Calculated properties

[r2SCAN] CuMnO5P in #2: mass density = 4.304 g/cm3, mean nearest-neighbour distance = 1.663 Å, cell parameter a = 5.236 Å, cell length b = 5.337 Å, unit-cell edge length c = 6.993 Å, mean distance between the copper site and the 6 closest atoms = 2.141 Å
[r2SCAN] CaMg2Hf9N3 in P-3m1: cell parameter a = 6.349 Å, unit-cell edge length c = 7.794 Å, mass density = 10.60 g/cm3, mean nearest-neighbour distance = 2.426 Å
[B3PW91] rhombohedral potassium metaniobate, +2% biaxial strain parallel to (10-10), zero out-of-plane strain: calculated energy band gap = 3.93 eV
[HSE06] BeCu2PbTe4 in #40 (remark: doubtful: it includes the strain energy of another functional's geometry): relative energy E_rel (reference: I-4 ordering) = 22.06 meV atom⁻¹
[PBEsol] Nb8Ga in I4/mmm: atomic volume = 17.2 A^3/atom
[PBEsol] Co2In2Pd3 in #12, +3% equibiaxial strain in (100) (remark: doubtful: the average over energy may be far from the value at the Fermi level itself, and can even change the other way): mean density of states in a window of roughly ±0.2 eV centred on E_F = 0.880 states/eV per atom
[HSE12] PdSe2 (palladium diselenide) in #15 (remark: doubtful: it includes the strain energy of another functional's geometry): ΔE vs. 1T structure = -106.5 meV atom⁻¹
[rVV10] C9H9NO2 in #2, +2.4% equibiaxial strain in (001): conduction-band effective mass = 1.48 m_e